Simulation summary

dimerized Si(100) slab (2×1 reconstruction, one terminal H per dimer atom), band of the antisymmetric deformation of CH3 bonded to C (mixed with the scissor of CH2 bonded to C and N; 15 modes per cell) at the reacting site after the step Si-H* + Hf(NEt2)4 → Si-Hf(NEt2)3* + HNEt2, in-plane cell area of 1.2 nm²
functional: r2SCAN+rVV10
remark: not checked against measurements; the product may have lower forms
infrared band strength per cell for out-of-plane polarisation: 20 km/mol

p(2×2)-O on Ru(0001) at a quarter monolayer in hcp hollows, band of the rock of CH3 bonded to C (mixed with the twist of CH2 bonded to C and Zn; the 3rd highest in wavenumber of 4 such; 3 modes per cell) at the reacting site after the step ZnEt2 → ZnEt* + Et*, in-plane cell area of 1.0 nm²
functional: rev-vdW-DF2
remark: not checked against measurements; the product may have lower forms
infrared band strength per cell for out-of-plane polarisation: 1.4 km/mol

bare Au(111) surface, band of the antisymmetric C-H stretch of CH3 bonded to Si (6 modes per cell) at the reacting site after the step SiMe3(NMe2) → SiMe3* + NMe2*, in-plane cell area of 1.2 nm²
functional: PBEsol
remark: not checked against measurements; the real surface's full reconstruction is left out; the product may have lower forms
infrared band strength per cell for out-of-plane polarisation: 9.4 km/mol

amorphous SiO$_{2}$ with 4.1 OH/nm², band of the symmetric Ru-C stretch of CH bonded to two C and Ru (mixed with the Ru-O stretch of OH bonded to Ru and Si; one mode per cell) at the reacting site before the step O-H* + O-Ru(C5H5)* → (O)2Ru* + CpH (earlier: RuCp2 binds at O-H and loses Cp as CpH), in-plane cell area of 1.5 nm²
functional: PBEsol
remark: not checked against measurements; one small patch, and a learned potential made the glass; less sure, as it couples to atoms that were held; rough, from few k-points
in-plane IR intensity per cell (x + y): 69 km/mol

Ge(111), with one H on each top Ge atom, band of the bend of GeH bonded to three Ge (10 modes per cell) at the reacting site before the step Ge-H* + MoO2Cl2 → Ge-MoO2Cl* + HCl, 1.2 nm² cell
functional: r2SCAN+rVV10
remark: not checked against measurements
infrared band strength per cell for out-of-plane polarisation: 0.0 km/mol

adsorbate-free GaAs(110), band of the rock of CH3 bonded to Si (the highest in wavenumber of 3 such; 3 modes per cell) at the reacting site after the step SiMe3(NMe2) → SiMe3* + NMe2*, in-plane cell area of 1.4 nm²
functional: PBEsol
remark: not checked against measurements; the product may have lower forms; rough, from few k-points
in-plane IR intensity per cell (x + y): 410 km/mol

hydroxylated MgO(111), with 13.1 bridging OH per nm², band of the bend of OH bonded to three Mg (mixed with the bend of OH bonded to Hf and three Mg; the 4th highest in wavenumber of 4 such; 6 modes per cell) at the reacting site after the step O-H* + Hf(NMe2)4 → O-Hf(NMe2)3* + HNMe2, 0.9 nm² cell
functional: rev-vdW-DF2
remark: not checked against measurements; the product may have lower forms; less sure, as it couples to atoms that were held
infrared band strength per cell for out-of-plane polarisation: 28 km/mol

hydroxyl-covered (0001) face of alpha-Al$_{2}$O$_{3}$ with 15.3 bridged OH groups/nm², band of the bend of OH bonded to two Al (the higher in wavenumber of 2 such; one mode per cell) at the reacting site after the step O-H* + Ru(EtCp)2 → O-Ru(EtCp)* + EtCpH, in-plane cell area of 1.4 nm²
functional: PBEsol
remark: not checked against measurements; the product may have lower forms; less sure, as it couples to atoms that were held
infrared band strength per cell for out-of-plane polarisation: 1.1 km/mol

bare Mo(110), band of the antisymmetric deformation of CH3 bonded to In (2 modes per cell) at the reacting site after the step InMe3 → InMe2* + Me*, 1.1 nm² cell
functional: r2SCAN+rVV10
remark: not checked against measurements; the product may have lower forms
infrared band strength per cell for out-of-plane polarisation: 0.1 km/mol

bare monoclinic ZrO2(-111), band of the symmetric Hf-O stretch of O bonded to Hf and two Zr (mixed with the skeletal bend at Zr bonded to seven O; one mode per cell) at the reacting site after the step HfCl3* → HfCl2* + Cl* (earlier: HfCl4 dissociates at its bond to Cl), 1.3 nm² cell
functional: PBEsol
remark: not checked against measurements; the product may have lower forms; rough, from few k-points
in-plane IR intensity per cell (x + y): 130 km/mol

bare Ir(111) surface, band of the skeletal bend at CH bonded to two C, Ir and Pt (mixed with the skeletal bend at CH bonded to two C and Pt; the lower in wavenumber of 2 such; one mode per cell) at the reacting site after the step Pt(MeCp)Me3 → C9H15Pt* + H* (Pt(MeCp)Me3 dissociates at a C-H bond of the ring's methyl), in-plane cell area of 1.0 nm²
functional: r2SCAN+rVV10
remark: not checked against measurements; the product may have lower forms
infrared band strength per cell for out-of-plane polarisation: 0.1 km/mol

(0001) face of beta-Si$_{3}$N$_{4}$ carrying 6.0 OH sites and 6.0 NH sites per nm², band of the Si-O stretch of OH bonded to Si (mixed with the antisymmetric Si-N stretch of NH bonded to two Si; one mode per cell) at the reacting site after the step O-H* + HfCl4 → O-HfCl3* + HCl, in-plane cell area of 1.5 nm²
functional: rev-vdW-DF2
remark: not checked against measurements; the product may have lower forms
infrared band strength per cell for out-of-plane polarisation: 20 km/mol